Calculated properties

Calculations on the reaction O-H* + HfCl4 → O-HfCl3* + HCl at a full inhibitor layer of (dimethylamino)trimethylsilane (bound by SiMe3(NMe2) + H* → SiC3H9* + C2H7N; 2.8 per nm²) on a-SiO<sub>2</sub> (4.1 OH/nm²) (1.45 nm² cell, gas at 10 Pa) with transition-state theory on optB88-vdW//r2SCAN+rVV10 (remark: not checked against measurements; one patch of a glass that a learned potential made; the slab has a lower form; with estimated vibrations) yield a log10 of the net rate per site in s⁻¹ at 150 °C, ignoring competing reactions of -8.5, a log10 of the net rate per site in s⁻¹ at 250 °C, ignoring competing reactions of -7.1 and a log10 of the net rate per site in s⁻¹ at 350 °C, ignoring competing reactions of -6.1.